Simulation summary

Compound; Space group; Theory; Lowest zone-center optical phonon frequency (negative if imaginary) [cm-1]
La3Cu2; I4/mmm; MACE-MPA-0 (machine-learned potential); 45.35
Ir2ZnGa; P4/mmm; MACE-MPA-0 (machine-learned potential); 96.18
Au5AgZn4; P4/mmm; PET-MAD-S 1.6 (machine-learned potential); 30.94
TaPt2Si3; Pmc2_1, No. 26; MACE-MPA-0 (machine-learned potential); 38.11
Y3Rh2PdIn3; P-62m, No. 189; PET-MAD-S 1.6 (machine-learned potential); 69.62
ZrSHBr; R3m, No. 160; PET-OMat-S+D3(BJ) (machine-learned potential); 139.1
CdZn2STe2; P3m1, No. 156; PBEsol; 34.92
FeNi5; Cmmm, No. 65; PBEsol; 192.4